r²SCAN run on Y2Sn5 intermetallic (Pmmn, No. 59) finished: net magnetization = 0.00 μB per atom
r²SCAN run on RbLiCrO4 (rubidium lithium chromium oxide) (P63, No. 173) finished: calculated density = 3.02 g/cc, decomposition energy (negative if stable) = -10 meV/atom, cohesive energy = 4.61 eV/atom
r²SCAN run on Ga3Al5O12 (gallium aluminum oxide) (R3, No. 146) finished: V/N = 8.9 Å³/atom
HSE06 run on CsSnSb (cesium tin antimonide) (Imm2, No. 44) finished: computed minimum vertical gap between the valence and conduction bands = 1.27 eV
r²SCAN run on Ni5Sb (nickel antimonide) (R32, No. 155) (remark: the magnetic order is undecided) finished: maximum magnetic moment on an individual atom = 0.47 μB, J_s = 0.00 T, unsigned degree of spin polarisation at E_F = 0.0 %, energetic preference for ferromagnetism over the lowest-lying alternative ordering = -1.6 meV per magnetic atom
r²SCAN run on Mg2ZnP2 (P-3m1) finished: V/N = 18.3 Å³/atom
r2SCAN+rVV10 run on K2AuI (Fm-3m) finished: net magnetization = 0.00 μB per atom
HSE06 run on GeNa3O3 (R-3, No. 148) finished: computed minimum vertical gap between the valence and conduction bands = 4.15 eV
HSE06 run on LiLaS2 (Cmmm) finished: computed band-gap energy = 1.72 eV
r2SCAN+rVV10 run on Bi2PtO2Br4 (Pnnm) finished: calculated density = 7.76 g/cc, decomposition energy (negative if stable) = 39 meV/atom, cohesive energy = 3.46 eV/atom
HSE06+D3 run on GeSbH4Cl3 (P1) finished: computed band-gap energy = 3.12 eV
r2SCAN+rVV10 run on NaY2InS4 (P2/m) finished: calculated density = 3.81 g/cc, decomposition energy (negative if stable) = 61 meV/atom, cohesive energy = 4.96 eV/atom